First-principles data

- unsupported 6-cation-layer Hf₀.₅Zr₀.₅O₂ (001) slab cleaved from the monoclinic P21/c phase, Hf and Zr alternating by plane, 2×1 in-plane cell, bare surfaces, substitutional Ba on Hf (1) and O vacancies (1) per 53 Å² cell, dopants in the subsurface cation layer at the face with the lower undoped vacuum level: r2SCAN+rVV10 (remark: this method missed its lab check) E_seg(Ba) from mid-film, negative when favorable -0.941 eV per Ba